Formula; Symmetry; System; Functional; Remark; Result
amorphous mixed oxide of indium, gallium and zinc in the atomic proportions 5:1:6; -; O atom (bonded to 4 Zn at 1.91 to 1.98 Å), pristine structure from quench run 5; r2SCAN with semicore states; "such values missed their lab check; a learned potential made the glass"; quadrupole coupling C_Q of ¹⁷O 0.50 MHz
amorphous In-Ga-Zn oxide (In:Ga:Zn = 1:3:6); -; "In atom (neighbours O at 2.11, 2.16, 2.17, 2.17 and 2.30 Å; H at 1.82 Å; nearest metal Zn at 3.16 Å; 1.82 Å from the defect) at interstitial H (charge -1; as H on metal; nearest metals In at 1.8 Å, Zn at 1.9 Å, Zn at 2.5 Å, Zn at 3.0 Å and Zn at 3.0 Å)"; HSE06 ΔSCF on r2SCAN geometries; "not checked against measurements; a learned potential made the glass; usually not the lowest form at this charge; without the cell's charged background, about 0.2 eV higher per unit of positive charge"; core-level In 3d binding-energy shift (relative to its element's mean in the defect-free film) -0.74 eV
GaAl3P4; P-43m, No. 215; barium-on-aluminum substitution (Ba_Al), ordered alloy; r²SCAN; -; Bader charge of the Ba atom (defect charge -1) 1.29 e
a Ga vacancy near the interface of HfO2 on GaAs(110); -; 5.0 Å into the GaAs from interface 2, the lower (110) face of GaAs against HfO2, at a site bonded to 4 As; HISS; "one site in one model; a metastable level in HSE06; a broken-symmetry spin state; the same calculation in HSE06 missed its lab check"; transition level above valence band of GaAs (-1/-2) 0.60 eV
interstitial Fe atom in OSG (SiCOH) with two methyl groups per three Si atoms; -; EF = Eg/2 above the VBM; PBEsol on r2SCAN geometries; "not checked against measurements; the glass is a bond-switching model; a higher charge may be more stable; an electronic state is unsure"; most stable charge state 1 e
amorphous In-Zn-O with In:Zn = 1:2; -; Zn atom (bonded to 4 O at 1.93 to 2.06 Å), pristine structure from quench run 3; r2SCAN with semicore states; "such values missed their lab check; a learned potential made the glass"; quadrupole coupling C_Q of ⁶⁷Zn -14.7 MHz
N penetration into Ru(10-10); -; initial state: most stable surface site, final state: most stable subsurface site down to 2.15 Å, moving atom: the most weakly adsorbed of 3 N per cell (4.3 nm⁻²), others remain adsorbed; rev-vdW-DF2 + harmonic transition-state theory; not checked against measurements; "log10 of the rate constant in s⁻¹ (200 °C) -3.9; log10 of the rate constant in s⁻¹ (300 °C) -1.0; log10 of the rate constant in s⁻¹ (400 °C) 1.1"
Ge(111):H (1 H per top Ge); -; "etch step (*Ge)2GeF2 + F2(g) → (*Ge)GeF3 + *GeF (F2 breaking the Ge-Ge back bond; once the site has reacted with 1 HF), simulation cell of 1.25 nm²"; HSE06-D3(BJ)//r2SCAN+rVV10; "not checked against measurements; a ligand bridges two atoms, which the equation doesn't show; other bonds change too"; reaction energy (from the separated reactants to the product) -4.49 eV
AlN in the flat-layer P6_3/mmc-type hexagonal structure (planarity imposed), with Li on 12.5% and Hf on 25% of cation sites; -; fully relaxed, single Al30Hf12Li6N48 SQS; GGA-PBEsol; the same calculation in HSE06 missed its lab check; calculated band gap (counting any defect levels) 1.50 eV
otherwise H-terminated 4H-SiC(000-1); -; reaction SiF4(g) → SiF3* + F* (dissociative adsorption) at two neighbouring top atoms (bare C and bare C), A = 0.98 nm² per surface cell; r2SCAN+rVV10; -; "zero-point correction to the adsorption energy before reaction 0.01 eV; zero-point correction to the reaction energy (from the separated reactants to the product) 0.04 eV"
the reaction AlH(CH3)2* → Al(CH3)2* + H* on Al/Ir-terminated IrAl(110) precovered with 15.6 Ir per nm²; -; 1.02 nm² cell; harmonic transition-state theory on optB88-vdW//rev-vdW-DF2; the same calculation in rev-vdW-DF2 missed its lab check on clean surfaces' barriers; log10 of the reaction probability per collision from the gas (300 °C) 0.0
beta-Ga2O3; -; Tc on the Ga site, charge +2, spin 1, on the Ga site with 6 O at a mean 2.00 Å, about C1 symmetry, nucleus: Ga with 6 O at 1.91 to 2.18 Å, 3.17 Å from the atom with the most spin; HSE; -; "quadrupole coupling eQVzz/h of ⁶⁹Ga 12.9 MHz; field-gradient asymmetry η 0.69; net spin on the atom (in its Voronoi cell) 0.006 electrons; net s spin on the atom (in its PAW sphere) 0.003 electrons; net p spin on the atom (in its PAW sphere) 0.003 electrons; net d spin on the atom (in its PAW sphere) 0.001 electrons"
Pt thermal ALD process Pt(CH3)2(CO)2/HI/H2 on Pt(111); -; doses: 10 Pa for 2 s then 100 Pa for 10 s then 100 Pa for 10 s, with 5 s purges; a mean-field microkinetic model on rev-vdW-DF2 (worse than guessing on published processes); "this model missed its lab check; the model has no sink for the precursor's carbon, so any that stays limits growth; saturation is unsure, as dense layers rebuild the surface; by-products leave only because the model's crowding weakens their binding; self-limited growth, with solid C favoured"; net Pt growth per cycle (100 °C) 8.8 atoms/nm²
InGaZnO4:Se (R3m) at a doping concentration of 7.7×10²⁰ cm⁻³ (1.56% of O replaced); -; Ga, Zn in separate layers, ordered array of neutral dopants, site adjacent to 1 Ga and 3 Zn atoms, undoped-host r2SCAN cell, site point group 3m, SOC off; LAK on r2SCAN geometries; "not checked against measurements; another form is close in energy, and other methods may prefer it"; "shift of the conduction band edge on doping (aligned at the host's cores) 0.058 eV; spectral weight kept by the conduction band edge 98 %; share of the conduction band edge on Se 0.7 %"
near-interface N_O in an a-HfO2/a-InGaZn4O7 stack; -; a-HfO2 side, 5.5 Å from interface 2, site with 4 Hf nearest neighbors; HISS; "one site in one model; shallow levels aren't counted; includes a wider rearrangement of the stack; a more oxidized form may be more stable"; "stable charge with the Fermi level at the VBM of amorphous InGaZn4O7 5 e; stable charge with the Fermi level at the CBM of amorphous InGaZn4O7 -1 e"
tungsten (W); Im-3m, No. 229; scandium diffusion via vacancies, occupying the W lattice site, associated with a missing W atom; PBEsol on r2SCAN geometries; the same calculation in r2SCAN missed its lab check on differences between solutes; "activation energy of diffusion with equilibrium vacancies 5.15 eV; activation energy of diffusion at a fixed vacancy concentration 1.73 eV"